formula & space group & case & theory & remark & result \\
\hline
silicon & - & Bi$_{\mathrm{Si}}$-Sb$_{\mathrm{Si}}$, total magnetic moment 1 μB for q = +1 and 0 μB for q = 0 & DFT (r2SCAN) & it has rearranged away from the named sites; the pair isn't bound at some charges; one vibration describes it poorly; such values missed their lab check & HR factor, q = +1, starting at the q = 0 geometry 45; effective phonon frequency ħΩ for charge state +1 in the +1/0 configuration coordinate diagram 8 meV; effective phonon frequency ħΩ for charge state 0 in the +1/0 configuration coordinate diagram 7 meV; emission bandwidth at 0 K for hole capture by a center of charge 0 0.10 eV \\
diffusion of the substitutional P–Rh-vacancy pair along the Σ3 (111)[1-10] STGB of CsCl-type RhAl & - & - & DFT (r2SCAN) & not checked against measurements & energy barrier to migration along [1-10] 1.90 eV; energy barrier to migration along [11-2] 1.90 eV; minimum migration barrier over directions, relative to the bulk value -1.64 eV; migration barrier in the easiest direction minus the bulk's, plus the segregation energy -4.11 eV \\
normal-density amorphous SiO$_{2}$ generated by bond switching & - & one HCl molecule, at one cell's bottleneck, in a ring of 7 Si and 7 O atoms, centred 2.13 Å from the nearest atom of the undisturbed glass, closest contact H to O 1.65 Å & rev-vdW-DF2 on r2SCAN+rVV10 geometries & not checked against measurements; the glass is a bond-switching model & permeation barrier (highest point on the lowest-barrier path through the glass, relative to the free gas) 1.46 eV; energy barrier for diffusion along the easiest path through the glass (highest point minus lowest-energy site) 1.89 eV \\
gaseous YCp2H⁺ & - & doublet, rearranged, cation of: bis(cyclopentadienyl)hydridoyttrium & ωB97X-D3(BJ) & - & Hirshfeld charge on Y 0.77 e; Y Hirshfeld spin population 0.29 \\
formation of RuH(CH$_{2}$CHCH$_{2}$)$_{2}$(OH) from Ru(CH$_{2}$CHCH$_{2}$)$_{2}$ and H$_{2}$O by gas-phase oxidative addition & - & - & transition-state theory with Eckart tunneling on r2SCAN-D4//ωB97X-D3(BJ) & the same calculation in ωB97M-V missed its lab check on rates; may be far slower at low pressure & log10 of the high-pressure-limit rate constant (cm³ molecule⁻¹ s⁻¹) at 100 °C -15.2; log10 of the high-pressure-limit rate constant (cm³ molecule⁻¹ s⁻¹) at 200 °C -14.9; log10 of the high-pressure-limit rate constant (cm³ molecule⁻¹ s⁻¹) at 300 °C -14.7; log10 of the high-pressure-limit rate constant (cm³ molecule⁻¹ s⁻¹) at 400 °C -14.5 \\
bare zinc-blende ZnS(110) & - & O atom (bonded to C, and to Zn of the surface) of intact adsorbed acetic acid, θ = 0.82 nm⁻² & PBEsol ΔSCF on r2SCAN+rVV10 geometries & its lab check passed, but had no case like this & O 1s binding energy (referenced to the vacuum level of the adsorbate-free surface, calibrated to one measured line) 538.06 eV \\
β-Si3N4(0001) with 6.0 NH2 and 6.0 NH per nm² & - & reaction N-H* + SiHMe3 → N-SiMe3* + H2 (first ligand exchange), 1.50 nm² cell & rev-vdW-DF2//r2SCAN+rVV10 & not checked against measurements & E(pre-reaction complex) − E(surface) − E(gas-phase reactant) -0.34 eV; E(separated products) − E(separated reactants) -0.71 eV; energy of the adsorbed products relative to the separated reactants, prior to desorption -0.76 eV; ΔE$_{des}$ (gaseous product) 0.05 eV \\
head-to-tail 90° (101) domain wall in tetragonal PbTiO$_{3}$ containing a substitutional Y_Ti defect & - & defect coordinates (0.5, 0.5, 0.5) referred to the nonpolar parent cell, charge q = -1, wall coverage of one defect per 89 Å² & r2SCAN+rVV10 & not checked against measurements; the periodic cell distorts the wall's potential step; uncorrected for its images' field, which can attract the wall; a lower bound & ΔE$_{barrier}$ for the DW to pass the defect, overall, easier direction 0.171 eV; overall activation energy for the domain wall to cross the defect, harder direction 0.171 eV \\
O diffusion along the Σ7 (321)[-111] symmetric tilt grain boundary in bcc Mo & - & - & DFT (r2SCAN) & this method missed its lab check & ΔE for moving the solute from its most stable bulk Mo site to the segregation site (negative = downhill) -2.41 eV \\
gaseous GaMe3(thf) & - & name: trimethyl(tetrahydrofuran)gallium & B2GP-PLYP-D3(BJ)//ωB97X-D3(BJ) & not checked against measurements & first vertical ionization energy 8.69 eV; adiabatic IE 7.51 eV \\
the gas-phase insertion TiBr4 + GeH2 → Ti(GeH2Br)Br3 & - & - & transition-state theory with Eckart tunneling on r2SCAN-D4//ωB97X-D3(BJ) & the same calculation in ωB97M-V missed its lab check on rates; overstated, as the saddle lies below the reactants; may be far slower at low pressure & log10 of the high-pressure-limit rate constant (cm³ molecule⁻¹ s⁻¹) at 100 °C -9.6; log10 of the high-pressure-limit rate constant (cm³ molecule⁻¹ s⁻¹) at 200 °C -9.9; log10 of the high-pressure-limit rate constant (cm³ molecule⁻¹ s⁻¹) at 300 °C -10.4; log10 of the high-pressure-limit rate constant (cm³ molecule⁻¹ s⁻¹) at 400 °C -10.7 \\
amorphous In-Ga-Zn oxide (In:Ga:Zn = 3:2:1) & - & Zn atom (bonded to 4 O; 2.68 Å from the defect) at interstitial H (charge +1; as a hydroxyl; nearest metals Ga at 2.4 Å, Zn at 2.7 Å, In at 2.7 Å, Ga at 2.8 Å and In at 3.2 Å) & DFT (r2SCAN) & not checked against measurements; a learned potential made the glass; without the cell's charged background, about 0.2 eV higher per unit of positive charge; with the core hole its sign may differ & initial-state Zn 1s core-level shift (CLS) from the mean Zn binding energy in the defect-free film 0.29 eV; Zn 1s binding energy shift in the initial-state approximation, relative to the same atom without the defect 0.14 eV \\
gallium zinc oxide (amorphous, 1 Ga per 1 Zn) & - & O atom (bonded to 1 Ga and 2 Zn; 3.57 Å from the defect) at interstitial H (charge +1; as a hydroxyl; nearest metals Zn at 2.4 Å, Ga at 2.4 Å, Zn at 2.4 Å, Ga at 2.6 Å and Zn at 3.0 Å) & LAK on r2SCAN geometries & such values missed their lab check; a learned potential made the glass & ¹⁷O QCC (C_Q) 4.86 MHz \\
monoclinic hafnium oxide & - & Sn$_{\mathrm{Hf}}$-Y$_{\mathrm{Hf}}$, defect charge of -1 & DFT (r2SCAN) & such values missed their lab check, which had only other elements & Hf 4f E$_{B}$(defective) − E$_{B}$(pristine) in the initial-state picture for an atom 2.8 Å from the defect centre -0.40 eV; Hf 4f E$_{B}$(defective) − E$_{B}$(pristine) in the initial-state picture for an atom 3.1 Å from the defect centre -0.23 eV \\
tungsten disilicide & #139 & vacancy-assisted yttrium migration, replacing tungsten, with a tungsten-site vacancy as its partner & DFT (r2SCAN) & this method missed its lab check; may not be converged with the cell's size; an upper bound & diffusion activation energy at constant vacancy concentration 5.82 eV \\
gallium phosphide & #216 & Ni_i at the 90° P-core Shockley partial, Burgers vector 1/6⟨112⟩, line along ⟨110⟩, glide plane (111), core structure: glide set, with the double-period reconstruction, one defect per 15.4 Å of line & DFT (r2SCAN) & this method missed its lab check in Si & dislocation binding energy of the defect with charge 0, positive if attractive 0.81 eV \\